DFT results

the Σ5 (430)/(100)[001] asymmetric tilt grain boundary in fcc Al was studied in r2SCAN (remark: not checked against measurements), where its work of decohesion to relaxed, pristine free surfaces equals 1.54 J m-2 and its ideal brittle fracture energy of the perfect lattice on the GB planes equals 2.22 J m-2.